First-principles data

- Ba₂Nb₆O₁₅(TeO₃)₂(20-1) slab (#12), terminated by half a plane of O over O, from the bulk band edges: HSE06 E_vac − E_CBM 4.79 eV
- olivine-type Mg₂SiS₄(121) slab, terminated by S over 2 S, from the bulk band edges: HSE06 E_vac − E_CBM 3.23 eV
- AgZn2InS4 (I-42m), (110) surface, ending in Zn2S2 over AgInS2, from the bulk band edges: r2SCAN E_vac − E_CBM 4.71 eV
- Ga₂GeS(110) slab (#122), terminated by Ga₂GeS over Ga₂GeS, from the bulk band edges: r2SCAN E_vac − E_CBM 4.01 eV